Mg₄As₂O₉ [P3̄] | DFT (PBE) | volume 10 Å³ per atom
SrPbNb2O6 [P4/mmm], +1% biaxial strain in the (001) plane | DFT (PBE) | strain normal to the (001) plane -0.686 %
Ni₂HfSi₂ [I4/mmm], -1% uniaxial strain along [001] | RPBE | density of states within about 0.2 eV of the Fermi level 0.523 states/eV per atom | energy relative to the unstrained cell 0.513 meV/atom | uniaxial stress, positive in tension -1.754 GPa
W3MoSe4Te4 [Cm], -0.8% biaxial strain in the (100) plane | HSE06@PBE | calculated smallest direct gap 1.319 eV